Simulation summary

Q: What does PBEsol on r2SCAN geometries give for Ag migration by the vacancy mechanism in ZrN [Fm-3m] (on N's site, paired with a vacancy of N) (remark: the same calculation in r2SCAN missed its lab check)?
A: The extrinsic diffusion activation energy (fixed vacancy concentration) is 3.26 eV.

Task: estimate the optB86b-vdW on r2SCAN geometries result for Ta diffusion by exchange with a vacancy in dititanium nitride [P4$_2$/mnm, tetragonal] (on Ti's site, paired with a vacancy of Ti) (remark: the same calculation in r2SCAN missed its lab check).
Answer: extrinsic diffusion activation energy (fixed vacancy concentration) 2.80 eV

Task: estimate the RPBE on r2SCAN geometries result for Ni migration by the vacancy mechanism in Mo2N [I41/amd] (on Mo's site, paired with a vacancy of Mo) (remark: the same calculation in r2SCAN missed its lab check; the host's order may not be its lowest; the perfect host can distort, which makes this less sure; the ideal crystal is unstable in this method; may not be converged with the cell's size; a lower path may be missing).
Answer: extrinsic diffusion activation energy (fixed vacancy concentration) 2.62 eV

Q: What does RPBE on r2SCAN geometries give for Mn diffusion by exchange with a vacancy in ruthenium monoaluminide [Pm$\bar{3}$m, cubic] (on Ru's site, paired with a vacancy of Ru) (remark: the same calculation in r2SCAN missed its lab check; an upper bound)?
A: The extrinsic diffusion activation energy (fixed vacancy concentration) is 2.06 eV.